Computed values

| compound | symmetry | theory | remark | result |
|---|---|---|---|---|
| TiBO3 | C2/c | DFT-r2SCAN | - | maximum local magnetic moment 0.74 Bohr magnetons; spontaneous magnetization 0.25 T; lowest energy among non-FM spin configurations, referenced to FM 3 meV per magnetic atom |
| monoclinic YMoSe3 | #12 | r2SCAN+rVV10 | - | maximum local magnetic moment 1.05 Bohr magnetons; spontaneous magnetization 0.00 T; lowest energy among non-FM spin configurations, referenced to FM -142 meV per magnetic atom |
| rhombohedral CrSnSeO4 | #166 | r2SCAN+U+rVV10 | the magnetic order is undecided | maximum local magnetic moment 2.45 Bohr magnetons; spontaneous magnetization 0.39 T; absolute value of the spin polarization at EF 1 %; lowest energy among non-FM spin configurations, referenced to FM 0.0 meV per magnetic atom |
| triclinic Sr2MoOS3 | #1 | DFT-r2SCAN | - | maximum local magnetic moment 1.16 Bohr magnetons; spontaneous magnetization 0.01 T; absolute value of the spin polarization at EF 1 %; lowest energy among non-FM spin configurations, referenced to FM -40 meV per magnetic atom |
| pyrochlore Cd2Ru2O7 | - | DFT-HSE06 | - | maximum local magnetic moment 1.51 Bohr magnetons; spontaneous magnetization 0.00 T; lowest energy among non-FM spin configurations, referenced to FM -65 meV per magnetic atom |
| orthorhombic CuCoScF7 | #20 | r2SCAN+U | - | maximum local magnetic moment 2.64 Bohr magnetons; spontaneous magnetization 0.00 T; lowest energy among non-FM spin configurations, referenced to FM -8 meV per magnetic atom |
| Sr2V2O5 | Pnma | r2SCAN+U | the magnetic order is undecided | maximum local magnetic moment 1.47 Bohr magnetons; spontaneous magnetization 0.00 T; lowest energy among non-FM spin configurations, referenced to FM -20 meV per magnetic atom |
| tetragonal FeCo2Pd2 | #139 | DFT-r2SCAN | - | maximum local magnetic moment 3.26 Bohr magnetons; spontaneous magnetization 1.39 T; absolute value of the spin polarization at EF 55 %; lowest energy among non-FM spin configurations, referenced to FM 80 meV per magnetic atom |
| monoclinic Na4CuNi2MnF12 | #9 | DFT-r2SCAN | - | maximum local magnetic moment 4.05 Bohr magnetons; spontaneous magnetization 0.00 T; lowest energy among non-FM spin configurations, referenced to FM -35 meV per magnetic atom |
| triclinic Ti4Si | #2 | DFT-r2SCAN | - | maximum local magnetic moment 0.53 Bohr magnetons; spontaneous magnetization 0.00 T; absolute value of the spin polarization at EF 0.00 % |
| monoclinic MoNi4P | #11 | DFT-r2SCAN | the magnetic order is undecided | maximum local magnetic moment 0.68 Bohr magnetons; spontaneous magnetization 0.23 T; absolute value of the spin polarization at EF 54 %; lowest energy among non-FM spin configurations, referenced to FM 2 meV per magnetic atom |
| trigonal CoGa2VTe6 | #156 | r2SCAN+rVV10 | the magnetic order is undecided | maximum local magnetic moment 1.76 Bohr magnetons; spontaneous magnetization 0.07 T; absolute value of the spin polarization at EF 31 %; lowest energy among non-FM spin configurations, referenced to FM 0.0 meV per magnetic atom |